Computed values

## otherwise H-terminated Ge(110), band of the Ge-H stretch of GeH bonded to three Ge (one mode per cell) beside the reacting site before the step PH3(g) → PH2* + H* (at two bonded surface atoms (bare Ge and bare Ge)), 1.4 nm² cell
PBEsol results
harmonic normal-mode frequency: 1958 1/cm

## substitutional Cl at the O site in a-InGaZnO with In:Ga:Zn = 2:1:2, at an O site originally bonded to Zn at 2.03 Å, Zn at 2.08 Å, In at 2.11 Å, In at 2.25 Å
DD-PBE0 results
remark: a learned potential made the glass; not checked against measurements; one site in one model; a lower form exists; includes a lasting rearrangement of the glass
Fermi level, counted upwards from the conduction band minimum, at which the ion takes two electrons and parts into a neutral O vacancy and a distant ion (charge +1): 0.36 eV

## Ga DB (N_3 back-bonds) with added O, SiO2 on polar Al0.25Ga0.75N, near-interface, 0.6 Å into the Al0.25Ga0.75N from interface 1, the metal face, (0001), of Al0.25Ga0.75N against SiO2
TASK results
remark: one site in one model; a metastable level in HSE06; a lower structure may be missing; the passivant also bonds to other atoms; the passivant doesn't stay bonded at the defect; the defect moves or rebonds away from this site; the same calculation in HSE06 missed its lab check
Et − Ev (+1/0), Al0.25Ga0.75N: 0.49 eV

## (110) facet of MgF2, ligand transfer F* + Al(CH3)3 → CH3* + AlF(CH3)2, which hands CH3 to a top Mg atom (originally bonded to 5 F; already with 1 CH3 in place of as many F), 1.58 nm² cell
ωB97M-V//r²SCAN+rVV10 results
remark: not checked against measurements
energy of adsorption before the reaction step (negative if bound): -1.41 eV

## monoclinic O2Zr in P21/c, No. 14, defect pair of scandium on the zirconium site and scandium on the zirconium site (ScZr–ScZr), in its lowest form at each charge
HSE06 results
remark: the pair may not be bound; its two charges lie on unlike sites or axes; not checked against measurements
(0/2−) level relative to the valence band maximum: 1.30 eV
d(ET − EV)/dp, 0/-2 level: 4 meV/GPa
pressure coefficient of the (0/-2) transition level relative to the conduction band, as depth below the CBM: -7 meV/GPa

## α-Al2O3 in R-3c, No. 167, defect pair of yttrium on the aluminum site and an oxygen monovacancy (YAl–VO), net spin 1 μB at charge +3 and 0 μB at charge +2
r²SCAN results
remark: one charge would lose its carrier to a band; this method missed its lab check
(3+/2+) level relative to the valence band maximum: -0.38 eV
(3+/2+) level's depth below the conduction band minimum: 7.53 eV

## AlN, defect pair of boron on the aluminum site and an aluminum monovacancy (BAl–VAl), charge -1, spin 1, about C1 symmetry, nucleus: Al with 4 N at 1.88 to 1.94 Å, 1.94 Å from the atom with the most spin
HSE06 results
remark: the isotropic part lacks core polarization
isotropic hyperfine parameter a for ²⁷Al: -13.9 MHz
b(²⁷Al) = (A∥ − A_iso)/2: 0.36 MHz

## cubic O3Y2, defect pair of fluorine on the oxygen site and silicon on the yttrium site (FO–SiY), charge -1, C1 symmetry
RPBE at r²SCAN's lattice results
mean Si–O distance (defect Si to 2 O neighbours): 1.729 Å
mean F–Y distance (defect F to 2 Y neighbours): 2.204 Å

## InGaZnO4 in a low-density amorphous state at 4.75 g/cm³, Ga atom (neighbours O at 1.83, 1.84, 1.89 and 1.92 Å; nearest metal In at 3.09 Å; 4.25 Å from the defect) at an O vacancy with one H 4.1 Å away (charge 0; as H on metal; the missing O was bonded to 1 In and 2 Ga; the metals nearest to the vacant site are In at 1.7 Å, Ga at 2.3 Å, Zn at 2.3 Å, Zn at 3.8 Å and Ga at 3.8 Å)
HSE06 on r²SCAN geometries results
remark: a learned potential made the glass; this form is never the stable one in HSE06
integrated s spin density within the atom's PAW sphere: 0.002 electrons
p spin population ρp inside the atom's PAW sphere: 0.003 electrons
d-projected spin population within the atomic PAW sphere: 0.001 electrons

## rock salt AlN with P on 2.08% of the anion sites, stress-free, Al48PN47 cell
HSE06 on r²SCAN+rVV10 geometries results
remark: the same calculation in r2SCAN+rVV10 missed its lab check
energy relative to the wurtzite-type (B4) structure: 340.4 meV per formula unit

## Pd segregant at the Ta-terminated Mo(110)/WC-type TaN(0001) coincidence interface, one solute atom per 1.05 nm², matched at 15:14 surface cells, rotated by 0.4°, TaN strained by 1.4% and -0.7%
RPBE results
remark: the same calculation in r2SCAN missed its lab check; an idealized interface, with no sites tried inside the TaN
Rice-Wang strengthening energy per solute atom (positive = strengthening, negative = embrittling), solute remaining on the Mo surface: -0.61 eV

## a shorted capacitor of polar (Pca21) Hf0.5Zr0.5O2 (001) between Mo(110) electrodes, 8 cation planes thick, ordered alloy, bcc Mo strained to fit the film, single domain, polarization counted from cubic fluorite, with Si in place of all the outermost cations at its top interface
RPBE on r²SCAN+rVV10 geometries results
remark: not checked against measurements; an interface reacted
difference in average electron barrier height of the two interfaces (polarization up minus down): -0.31 eV

## Mo_Si defect 3.4 Å beneath the Si/Ti-terminated (210) surface of TiSi, axes b < c < a
rev-vdW-DF2 results
height h of Mo above the top atoms of the bare surface: -3.46 Å
off-site relaxation distance of molybdenum: 0.37 Å
Mo–Ti nearest-neighbour distance: 2.50 Å
Mo–Si nearest-neighbour distance: 2.53 Å
Bader effective charge of Mo: -0.88 e
maximum host-atom displacement: 0.27 Å

## ordered Ga0.25Al0.75P in P-43m, No. 215, arsenic on the gallium site (AsGa), an ordered alloy
HSE06 results
dNN(As–P) at q = +2: 2.35 Å
As dopant offset from the lattice site at q = +2: 0.01 Å
dNN(As–P) at q = 0: 2.49 Å
As dopant offset from the lattice site at q = 0: 0.00 Å

## amorphous indium gallium zinc oxide with an atomic ratio of In:Ga:Zn = 1:4:1, Zn atom (bonded to 5 O; 2.80 Å from the defect) at interstitial H (charge -1; as H on metal; nearest metals Ga at 1.6 Å, Ga at 1.8 Å, Zn at 2.8 Å, Ga at 3.1 Å and In at 3.2 Å)
HSE06 on r²SCAN geometries results
remark: such values missed their lab check; a learned potential made the glass; usually not the lowest form at this charge
⁶⁷Zn quadrupolar coupling constant C_Q: 14.8 MHz

## OH-terminated α-cristobalite SiO2(101) with 4.9 single Si-OH groups per nm², those unreacted O-H bonds that were held in place (1 per cell) around the step O-MoOCl3* + H → O-MoOCl2* + HCl (earlier: MoOCl4 binds at O-H and loses Cl as HCl), 1.6 nm² cell
finite-field PBEsol results
remark: not checked against measurements; the product may have lower forms; each bond is taken as a local mode
total IR absorption intensity of these bonds' stretches in the step's product state (E-field along the surface normal): 6 km/mol

## Mo(CH2CHCH2)4(ads) → Mo(CH2CHCH2)3(CH2CHCH)(ads) + H(ads) on Mo(110) at a CO precoverage of 9.1 nm⁻², 1.75 nm² cell
rev-vdW-DF2 results
remark: a lower path may have been missed
length of the breaking C-H bond in the transition state: 1.56 Å
magnitude of the TS imaginary frequency with the slab atoms held fixed: 1085 1/cm
total net Bader charge of the adsorbed species in the TS geometry: -0.64 e

## rhombohedral Bi2Te3 in R-3m, vanadium (V, which isn't a vacancy) on Bi's site, in the growth that favours it most, with chemical potentials relative to the elements of -0.91 eV for V and -0.11 eV for Bi
r²SCAN+rVV10 with HSE06 band edges results
remark: the defect may not keep this charge in a larger cell; not checked against measurements
formation energy at the VBM for charge state +1: 0.88 eV

## gas-phase ion-pair formation e⁻ + Cu(nacnac)(OH2) → Cu(OH2)⁻ (as loosely held pieces) + nacnac⁺ (rearranged) + e⁻, nacnac: N,N'-dimethyl-2,4-pentanediiminato
PBE0-D3(BJ)//ωB97X-D3(BJ) results
remark: not checked against measurements
thermochemical reaction threshold ΔE(0 K): 6.49 eV

## reaction CuI* + H* → Cu* + HI* on Al/Cu-terminated η2-CuAl(001) (axes b < c < a)
RPBE//rev-vdW-DF2 results
remark: no saddle, and the path may rise further; the top lies below the separated reactants or products
activation energy along the proposed path, from separately adsorbed reactants: 1.99 eV

## diffusion of boron in bulk tungsten
r²SCAN results
remark: this method missed its lab check
relative energy of substitutional B, referenced to the most stable B state there: 0.60 eV
energy difference between interstitial B and the most stable state of B there: 0.00 eV

## clean AlAs(110), reaction Te (adatom) + As (top layer) → Te (top layer) + As (adatom) (an adatom's exchange into the top layer), 1.36 nm² cell
transition-state theory on r²SCAN+rVV10 results
remark: not checked against measurements
log10(k/s⁻¹) at 400 °C: 6.5
log10(k/s⁻¹) at 550 °C: 7.6
log10(k/s⁻¹) at 700 °C: 8.4

## Si(100)-(2×1), with one F on each dimer atom, N atom (in C8H24N4Ta; bonded to 2 C and Ta; N-C 1.45 Å, N-Ta 2.00 Å; one of 2 alike) of reacted Ta(NMe2)5 (split into C8H24FN4Ta (with F from the slab, with no bond to the surface) and C2H6N (on Si)), coverage 0.85 per nm²
r²SCAN on r²SCAN+rVV10 geometries results
remark: other products may be lower
ground-state partial charge on N from Bader analysis: -1.26 e
q_Bader(N) with the core hole (hole charge included): -1.19 e
Bader electron gain ΔN of the adsorbate in response to core ionization (overestimates the transferred charge): 0.13
spread of initial-state N 1s binding-energy shifts over like sites (maximum minus minimum): 0.17 eV

## amorphous indium gallium zinc oxide with an atomic ratio of In:Ga:Zn = 5:1:3, In atom (with a share of the trapped electrons; neighbours O at 2.14, 2.19, 2.24 and 2.25 Å; nearest metal In at 2.91 Å; 2.26 Å from the defect) at an O vacancy holding one H (charge -1; as H on metal; the missing O was bonded to 2 In and 2 Zn; nearest metals Zn at 1.7 Å, Zn at 2.0 Å, In at 2.3 Å, In at 2.4 Å and Ga at 3.5 Å)
HSE06 on r²SCAN geometries results
remark: such values missed their lab check, which had only other elements; a learned potential made the glass; it may ionize in a larger cell; metals trap two of the electrons, and in HSE06 such forms are almost never as stable as charge +1
C_Q(¹¹⁵In): -218 MHz
electric field gradient asymmetry parameter: 0.83